KNaO in P4/nmm; DFT-PBEsol; V/N: 16 Å³ per atom
TaNbCr4 in F-43m, in the HfNbCr4 lattice; DFT (LDA); D(E) averaged from about 0.2 eV below to about 0.2 eV above EF: 1.127 states/eV per atom
KHCl2 in R-3m; DFT-PBEsol; me*: 0.51 m_e
Li2Ag2SeS in Pm; DFT (r2SCAN); maximum zone-centre phonon frequency ω_max of the modelled cell: 403.3 1/cm; ΔH_mix relative to LiAgS (Pmn21) and LiAgSe (Pmn21): 3.362 meV per atom